We ran optB88-vdW//rev-vdW-DF2 on the dissociation step *RhH(PF3)2 → *RhH(PF3) + *PF3 on the (111) facet of Rh (remark: the same calculation in rev-vdW-DF2 missed its lab check; a bond is so stretched that an adsorbate may be little more than its pieces; a ligand is bound by another atom than usual) and found that its Ea from the adsorbed reactant is 0.10 eV.

When the bond scission of adsorbed MoOCl3 that gives MoCl3* and O* on molybdenum (110) is calculated with rev-vdW-DF2 (remark: this method missed its lab check; it probably has a faster way to split; further bonds break past the saddle), the Ea from the adsorbed reactant is 0.57 eV and the transition-state energy referenced to the vapour-phase reactant is -4.80 eV.

We ran rev-vdW-DF2 on the reaction CH3C(CH)NC* → CH3CCH* + CN* on Ni/Si-terminated NiSi(111) (remark: this method missed its lab check; the surface itself rearranges) and found that its Ea from the adsorbed reactant is 0.81 eV.

When CH2C* → CHC* + H* on the Si-terminated (10-11) surface of hexagonal MoSi2 is calculated with RPBE//rev-vdW-DF2, the Ea from the adsorbed reactant is 1.57 eV.